{"compound": "4H-SiC crystal grown in hydrogen (10^−1 bar, 1600 °C, anion share 1) with Al incorporated at 10^17.8 cm⁻³ and then heat-treated at 1200 °C", "method": "r²SCAN", "remark": "hydrogen from H2 or its compound with the anion, whichever gives it the lower chemical potential", "log10 of the holes per cm³": 17.31, "acceptor level [eV]": 0.160, "supersaturation [eV]": -1.46}